DFT results

With rVV10, we obtain for Sn3Ge3Se2Te4 (Cm) (at 1.5 GPa) a volume per atom of 28.9 A^3/atom.
Calculations on Al2AsIn2P3 (P3m1) with DFT-PBEsol yield a volume per atom of 23.4 A^3/atom.